Simulation summary

rev-vdW-DF2 gives Al(Me-amd)I adsorbed on Al/Ir-terminated IrAl(110) (Me-amd: N,N'-dimethylacetamidinate) (remark: some starts fell apart, so it may be short-lived) a d(Al_ads–Ir_surf), shortest of 2.38 Å, a shortest adsorbate-surface Al-Al bond length of 3.16 Å, a d(I_ads–Ir_surf), shortest of 2.80 Å, an Al–N bond length in the adsorbate of 1.92 Å, a longest C–N bond in the adsorbed species of 1.45 Å and an Al–C bond length in the adsorbate of 2.33 Å.